Crystal	Space group	Case	Theory	Lattice parameter a [angstrom]	c-axis lattice parameter [angstrom]	Mass per unit volume [g/cm^3]	⟨dNN⟩ [angstrom]	Minimum first-shell distance around Ta [angstrom]	Maximum first-shell bond length around tantalum [angstrom]
rhombohedral C5Ta3W2	R-3m, #166	+3% (0001) biaxial strain	r²SCAN	3.224	37.52	14.31	2.231	2.252	2.259